{"formula": "ZrNb3N4", "sg": "P-6m2", "xc": "r²SCAN", "N(E) within ~0.2 eV of E_F [states/eV per atom]": 0.218}
{"formula": "ZrTa5Nb4", "sg": "P4/mmm", "case": "(101) face, d_slab = 9.7 Å", "xc": "HSE", "remark": "doubtful: it includes the strain energy of another functional's geometry", "specific surface energy [J/m2]": 2.36}
{"formula": "Ba3LaO4", "sg": "I4/mmm", "case": "(100) surface, 5.4 Å film", "xc": "GGA-PBEsol", "WF [eV]": 2.39}
{"formula": "Cr4GeSe8", "sg": "F-43m", "case": "neutral Se antisite on the Cr site, pure-element reservoirs, 26-atom supercell", "xc": "LDA", "remark": "doubtful: it includes the strain energy of another functional's geometry", "ΔE_f [eV]": 1.47}